First-principles data

| Crystal | Symmetry | Case | Functional | Result |
|---|---|---|---|---|
| TiHfSi₄ | Amm2, #38 | (001) plane strained biaxially by -3% | DFT (PBE) | maximum first-shell bond length around silicon 2.798 Å; lattice strain perpendicular to the (001) planes 2.594 % |
| Sn₂Ge₃SiN₈ | C2/m, #12 | uniaxial strain ∥ [100]: -0.8% | DFT (PBEsol) | maximum first-shell bond length around silicon 1.981 Å; average strain perpendicular to the loading direction 0.167 % |
| Ge₁₁Si | Cm, #8 | (010) plane strained biaxially by +1% | DFT (PBEsol) | maximum first-shell bond length around silicon 2.436 Å; lattice strain perpendicular to the (010) planes -0.430 % |
| SiSn | Imm2, #44 | (001) plane strained biaxially by +2.4% | DFT (PBE) | maximum first-shell bond length around silicon 2.655 Å; lattice strain perpendicular to the (001) planes -1.990 % |
| Gd2GeSi | Amm2 | - | DFT (PBEsol) | maximum first-shell bond length around silicon 2.556 Å |
| Ge₂Si₃ | Cm, #8 | under 1 GPa pressure | DFT (PBE) | maximum first-shell bond length around silicon 2.431 Å; (V − V0)/V0 -1.243 % |
| Si₅C₃ | Pm, #6 | uniaxial strain ∥ [100]: -1% | r2SCAN meta-GGA | maximum first-shell bond length around silicon 2.024 Å; average strain perpendicular to the loading direction 0.180 % |
| SnSi₅ | C2/m, #12 | (100) plane strained biaxially by -1.5% | DFT-LDA | maximum first-shell bond length around silicon 2.561 Å; lattice strain perpendicular to the (100) planes 0.984 % |
| Ge₃Si₃N₈ | C2, #5 | uniaxial strain ∥ [001]: +2.4% | DFT-LDA | maximum first-shell bond length around silicon 1.758 Å; average strain perpendicular to the loading direction -0.881 % |
| CrB-type CaSi | - | under 8 GPa pressure | DFT (PBEsol) | maximum first-shell bond length around silicon 2.368 Å; (V − V0)/V0 -10.61 % |
| thortveitite-type Lu₂Si₂O₇ | - | (010) plane strained biaxially by -1% | DFT (PBEsol) | maximum first-shell bond length around silicon 1.641 Å; lattice strain perpendicular to the (010) planes 1.100 % |
| MnP-type NiSi | Pnma, #62 | under 12 GPa pressure | r2SCAN meta-GGA | maximum first-shell bond length around silicon 2.595 Å; (V − V0)/V0 -5.756 % |
| Si₂CN₄ | Aea2, #41 | (001) plane strained biaxially by +1% | DFT (PBE) | maximum first-shell bond length around silicon 1.753 Å; lattice strain perpendicular to the (001) planes -0.529 % |
| NiPtSi₂ | Pmc2₁, #26 | uniaxial strain ∥ [010]: +2.4% | r2SCAN meta-GGA | maximum first-shell bond length around silicon 2.736 Å; average strain perpendicular to the loading direction -0.738 % |
| GeSiCSn | Cm, #8 | (001) plane strained biaxially by -1.5% | DFT (PBE) | maximum first-shell bond length around silicon 2.032 Å; lattice strain perpendicular to the (001) planes 1.054 % |
| Ti₂WHfSi₄ | Pm, #6 | uniaxial strain ∥ [010]: -1% | DFT (PBEsol) | maximum first-shell bond length around silicon 2.822 Å; average strain perpendicular to the loading direction 0.349 % |
| GeSi2O6 | C222 | -0.8% biaxial strain in the (010) plane | DFT (PBEsol) | maximum first-shell bond length around silicon 1.628 Å; lattice strain perpendicular to the (010) planes 1.012 % |
| ZrPtSi2 | Pmn21 | -1.2% biaxial strain in the (001) plane | DFT (PBEsol) | maximum first-shell bond length around silicon 2.900 Å; lattice strain perpendicular to the (001) planes 1.266 % |
| RuPt₅Ge₂Si | Pm, #6 | (100) plane strained biaxially by +1% | DFT (PBE) | maximum first-shell bond length around silicon 2.562 Å; lattice strain perpendicular to the (100) planes -1.550 % |
| MoWTa₂Si₈ | Cmm2, #35 | - | DFT (PBE) | maximum first-shell bond length around silicon 2.700 Å |
| MgSiO3 | C2/m | -1.5% biaxial strain in the (100) plane | DFT-LDA | maximum first-shell bond length around silicon 1.687 Å; lattice strain perpendicular to the (100) planes 1.564 % |
| GeSiN₂O | P2₁, #4 | (100) plane strained biaxially by -1.5% | DFT (PBE) | maximum first-shell bond length around silicon 1.741 Å; lattice strain perpendicular to the (100) planes 0.865 % |
| NiCo₃Si₈ | C2/m, #12 | uniaxial strain ∥ [100]: +1% | DFT (PBE) | maximum first-shell bond length around silicon 2.360 Å; average strain perpendicular to the loading direction -0.267 % |
| GeSiO₄ | Cm, #8 | (100) plane strained biaxially by -1% | DFT (PBE) | maximum first-shell bond length around silicon 1.652 Å |
| SnGe₄Si | Imm2, #44 | (001) plane strained biaxially by +2% | DFT (PBEsol) | maximum first-shell bond length around silicon 2.582 Å; lattice strain perpendicular to the (001) planes -1.683 % |
| VTaTiSi₆ | P2, #3 | (100) plane strained biaxially by +1% | r2SCAN meta-GGA | maximum first-shell bond length around silicon 3.261 Å; lattice strain perpendicular to the (100) planes -0.301 % |
| Ge₄Si₃C | Cm, #8 | (001) plane strained biaxially by -2.4% | r2SCAN meta-GGA | maximum first-shell bond length around silicon 2.395 Å; lattice strain perpendicular to the (001) planes 1.562 % |
| Sn4Ge3Si3 | Imm2 | +0.75% uniaxial strain along [001] | DFT (PBE) | maximum first-shell bond length around silicon 2.628 Å; average strain perpendicular to the loading direction -0.217 % |
| Ni₂CoIrSi₄ | Pm, #6 | (001) plane strained biaxially by -2.4% | DFT (PBEsol) | maximum first-shell bond length around silicon 2.641 Å; lattice strain perpendicular to the (001) planes 2.482 % |
| Ni₃Hf₂Si₄ | Cmce, #64 | - | DFT (PBE) | maximum first-shell bond length around silicon 2.815 Å |
| FeB-type TiSi | Pnma | - | r2SCAN meta-GGA | maximum first-shell bond length around silicon 2.756 Å |
| Ni₃CoSi₈ | Pmmm, #47 | (001) plane strained biaxially by +1% | DFT (PBE) | maximum first-shell bond length around silicon 2.366 Å; lattice strain perpendicular to the (001) planes -0.747 % |